DFT results

With WC, we obtain for a (110)-oriented orthorhombic Rb2PdCl3I surface (space group Amm2, no. 38) (8.2 Å film) (remark: doubtful: it includes the strain energy of another functional's geometry) a surface energy of 0.14 J/m2.

Calculations on a (100)-oriented tetragonal Cs2IrCl4Br2 surface (space group I4/mmm, no. 139) (11.1 Å film) with DFT (PBEsol) yield a density of states within about 0.2 eV of the Fermi level of 0.832 states/eV per atom, a spin polarisation near the Fermi level of -75.36 % and a largest spin moment on one atom of 0.569 μB.

With SCAN+rVV10, we obtain for the (0001) surface of TaNi3 (space group R-3m) (12.8 Å film) (remark: doubtful: it includes the strain energy of another functional's geometry) a surface energy of 2.62 J/m2.

With DFT (PBEsol), we obtain for a (001)-oriented slab of Nb2VC2 (about 11 Å thick (on the ordered crystal's own axes)) a calculated band gap of 0.00 eV.

With SevenNet-l3i5 (machine-learned potential), we obtain for a (110)-oriented tetragonal Hf2NbAg surface (space group P4/mmm, no. 123) (9.5 Å film) a surface energy of 1.30 J/m2.

Calculations on hexagonal CrRh3 (space group P-6m2, no. 187) with DFT (PBEsol) yield a density of states within about 0.4 eV of the Fermi level of 1.101 states/eV per atom.

Calculations on tetragonal Ti2Ru3Ga (space group P4/mmm, no. 123) with DFT (PBEsol) yield a density of states within about 0.2 eV of the Fermi level of 0.403 states/eV per atom, a shear modulus (Hill average) of 106.0 GPa, a Young's modulus (Hill average) of 276.1 GPa, an elastic constant C11 of 408.2 GPa, an elastic constant C12 of 144.5 GPa and an elastic constant C13 of 147.8 GPa.

With DFT (PBEsol), we obtain for ZrTi3Pd12 (space group P-3m1) a volume of 14.8 Å³/atom.

With hybrid DFT (HSE06), we obtain for a (110)-oriented tetragonal Ru2Ir3Zn surface (space group P4/mmm, no. 123) (11.5 Å film) a calculated band gap of 0.00 eV.

Calculations on monoclinic Os3Pd4 (space group C2/m, no. 12) with DFT (r2SCAN) yield a formation energy of 0.21 eV/atom.

Calculations on Fe_Co (site 8 of 8) in trigonal Ir3Rh5Co8 (space group P3m1, no. 156) (12.5% Fe) with DFT (r2SCAN) yield a density of states within about 0.4 eV of the Fermi level of 0.972 states/eV per atom, a spin polarisation near the Fermi level of -30.44 %, a net spin moment of the cell of 18.07 μB and a largest spin moment on one atom of 2.983 μB.

Calculations on a (010)-oriented orthorhombic NaC surface (space group Immm, no. 71) (16.2 Å film) with DFT (PBEsol) yield a calculated band gap of 2.98 eV.